First-principles data

tetragonal zircon BiVO4 (I41/amd); r2SCAN; max. principal κ_L (300 K, BTE, r2SCAN): 2.50 W/mK
cubic intermetallic ScTiCoZn (F-43m); r²SCAN, quasi-harmonic to first order; mean linear thermal expansion coefficient at room temperature from r2SCAN: 10.2 ppm/K; linear thermal expansivity α averaged from 300 K to 1000 K using the r2SCAN meta-GGA: 10.7 ppm/K; thermodynamic Gruneisen parameter γ_th at room temperature from the r2SCAN meta-GGA: 1.31; α_V B_T (300 K, r²SCAN): 3.26 MPa/K
Nb6Si5 (Ibam), (170) surface; r2SCAN; WF: 4.23 eV
monoclinic AgBiO2 (silver bismuth oxide) (P2_1/m); r2SCAN; shear modulus: 17 GPa; E-modulus: 45 GPa
Y2AgInTe4 (R3m), carriers: holes, per-atom: 0.1; r2SCAN; r2SCAN-calculated critical temperature for superconductivity at a hole doping level of 0.1 per atom: 0.5 K; r2SCAN superconducting transition temperature from anisotropic theory with 0.1 holes per atom: 0.5 K; r2SCAN λ_ep at a hole doping of 0.1 h⁺/atom: 0.45; r2SCAN logarithmically averaged phonon energy ħω_log at a doping of 0.1 holes per atom: 7.0 meV
Mg7NiO8 (P4/mmm); r²SCAN+U; incompressibility: 171 GPa
HfNiGe (F-43m); r²SCAN+rVV10; formation energy: -0.81 eV/atom
trigonal LiAl2C2 (lithium aluminum carbide) (P-3m1); PBEsol; incompressibility: 92 GPa